Computed values

Within HSE06 on r²SCAN geometries, an O atom (bonded to 1 In, 1 Ga and 1 Zn at 1.80 to 2.20 Å) in a-InGaZnO (In:Ga:Zn = 2:1:2) (quenched sample no. 7, free of defects) (remark: such values missed their lab check; a learned potential made the glass; the sign means little, as η is near 1) is found to have a ¹⁷O quadrupolar coupling constant C_Q of 3.82 MHz.
Within HSE06 on r²SCAN geometries, an O atom (bonded to 3 In and 1 Zn at 2.13 to 2.28 Å) in amorphous InZnO_x (In/Zn = 1/3) (quenched sample no. 5, free of defects) (remark: such values missed their lab check; a learned potential made the glass) is found to have a ¹⁷O quadrupolar coupling constant C_Q of -2.96 MHz.
Within r2SCAN, an O atom (bonded to 2 Ga and 2 Zn; 3.00 Å from the defect) at an O vacancy with one H 2.0 Å away (charge -1; as H on metal; the missing O was bonded to 1 In and 2 Ga; the metals nearest to the vacant site are In at 1.5 Å, Ga at 2.0 Å, Ga at 2.6 Å, Zn at 3.3 Å and Ga at 3.4 Å) in a-InGaZnO (In:Ga:Zn = 2:3:1) (remark: such values missed their lab check; a learned potential made the glass; it may ionize in a larger cell; metals trap two of the electrons, and in HSE06 such forms are almost never as stable as charge +1) is found to have a ¹⁷O quadrupolar coupling constant C_Q of -2.73 MHz and a quadrupolar asymmetry of 0.51.
Within r2SCAN, an O atom (bonded to 3 In and 1 Zn; 2.81 Å from the defect) at interstitial H (charge -1; as H on metal; nearest metals Zn at 1.8 Å, In at 1.9 Å, In at 2.9 Å, In at 3.3 Å and In at 3.4 Å) in a-InGaZnO (In:Ga:Zn = 10:1:1) (remark: such values missed their lab check; a learned potential made the glass; the structure isn't a minimum in HSE06; usually not the lowest form at this charge) is found to have a ¹⁷O quadrupolar coupling constant C_Q of 1.88 MHz and a quadrupolar asymmetry of 0.47.